Computed values

Q: What does r2SCAN with HSE06 band edges give for Ti5Si3 on Si(111), with segregated W (remark: this method failed its lab check)?
A: The Schottky barrier Φn is 0.36 eV and the Schottky barrier Φp is 0.76 eV.

Q: What does r2SCAN+rVV10 with HSE06 band edges give for the PbBi2S4(001) [Pnma]/PbTiO3(100) [P4mm] heterointerface?
A: The VBO (film − the substrate) is 0.39 eV.

Task: estimate the r2SCAN with HSE06 band edges result for the CoAl/AlGaSb2(001) interface (remark: this method failed a lab check: a barrier's change between two contacts on one III–V crystal; this method failed a lab check: a barrier's change between two nitrides or other such compounds on Si or Ge).
Answer: Schottky barrier Φn 0.36 eV and Schottky barrier Φp 0.49 eV

Task: estimate the HSE06 hybrid DFT result for the CaSnO3(001) [Pnma]/BaSnO3(110) [Pm-3m] heterointerface (remark: this method missed its lab check).
Answer: VBO (film − the substrate) -0.02 eV and CBO (film − the substrate) 1.60 eV

Task: estimate the r2SCAN+rVV10 result for Ag(111) in contact with Sc2O3(110) (bixbyite type) (remark: this method failed a lab check: a work of adhesion's change between two substrates).
Answer: separation work 0.83 J/m2, min(W_sep, 2γ_metal) 0.83 J/m2 and θc 109 deg

Task: estimate the r2SCAN+rVV10 result for P63/mmc InGaO3(0001) on P-3m1 Pr2O3(0001).
Answer: ideal work of separation (W_sep) 1.34 J/m2, smallest cross-interface atomic separation 1.84 Å and interface dipole potential -0.71 eV

Task: estimate the r2SCAN with HSE06 band edges result for the a-ZrO2/largely disordered Hf3Ir interface, interfacial oxygen 4.5 nm⁻² (remark: a learned potential made the glass; doubtful).
Answer: Schottky barrier Φp 4.289 eV

Task: estimate the r2SCAN+rVV10 result for Au(001) in contact with ZrO2(110) (polar orthorhombic hafnia structure) (remark: this method failed a lab check: a work of adhesion's change between two substrates).
Answer: separation work 1.07 J/m2, min(W_sep, 2γ_metal) 1.07 J/m2 and θc 103 deg

Q: What does r2SCAN+rVV10 with HSE06 band edges give for Cmcm NaAlF4(010) on P63mc ZnO(11-20)?
A: The VBO (film − the substrate) is -3.54 eV and the CBO (film − the substrate) is 3.23 eV.

Q: What does r2SCAN+rVV10 give for Pt3Sn(111) in contact with HfO2(101) (tetragonal zirconia structure)?
A: The film–substrate separation is 2.16 Å.

Q: What does r2SCAN+rVV10 give for a La2Pd2O5(110) [P4_2/m]/LaRhO3(110) [Pnma] junction?
A: The ideal work of separation (W_sep) is 2.12 J/m2, the smallest cross-interface atomic separation is 2.07 Å and the interface dipole potential is -0.69 eV.

Q: What does r2SCAN+rVV10 give for C2/m TiO(20-1) on Pm-3m CsPbBr3(100) (remark: this method failed a lab check: work of separation)?
A: The ideal work of separation (W_sep) is 1.03 J/m2.